According to r²SCAN, the (001) surface of PbZrO3 (Pbam) (ending in Pb2O2 over 2 O and, on the other side, ending in 2 O over 2 Zr) has an averaged surface energy E_surf of 0.83 J m⁻², an offset of the empty surface band minimum below the bulk CBM of 0.20 eV and a mean tensile surface stress averaged over in-plane directions of 1.8 N/m.

According to r2SCAN with HSE06 band edges, a Ca vacancy in Ca5P8 (No. 12) (under growth conditions most conducive to the defect, on the 2a site at (0, 0, 0)) has a formation energy with the Fermi level at midgap of 2.02 eV.

At the r2SCAN with HSE06 band edges level, Li on Mg's site in MgZn3S4 (I-42m) shows an unpaired-spin count for q = +1 of 0.00, an unpaired-spin count for q = 0 of 1 and an unpaired-spin count for q = -1 of 0.00.

At the PBE0 level, the complex formed by a Si atom occupying a Zr lattice site and a Mg atom occupying a Zr lattice site in monoclinic zirconia (No. 14) (remark: some electrons of Mg_Zr–Si_Zr(-3) may be the host's own) shows a binding energy Eb (Mg_Zr (q = -2) + Si_Zr (q = -1) → (Mg_Zr–Si_Zr) (q = -3), energy released on pairing) of 0.26 eV.

At the r²SCAN level, the B4OsTm(041) surface (No. 55) (terminated by 2 B, with B beneath) shows a work function of 4.39 eV.

At the HSE level, an As atom occupying a N lattice site in Si2ON2 (disilicon dinitride oxide) (No. 36) (remark: further charges may be stable) shows a 300 K emission peak width (FWHM) for capture of a CBM electron by the +1 charge state of 0.68 eV.

According to r2SCAN with HSE06 band edges, a Cd-on-Rb antisite defect in CdO6Rb2Se2 (No. 166) (growth conditions giving the lowest defect formation energy) has a formation energy (charge +1, Fermi level at VBM) of -0.63 eV, a formation energy (charge 0, Fermi level at VBM) of 2.28 eV and a formation energy (charge -1, Fermi level at VBM) of 5.66 eV.

According to r2SCAN+U, a disordered solid solution of LuVxRh1−xO3 (x = 0.5) (No. 62) has an average volume per atom of 11.0 Å³ per atom.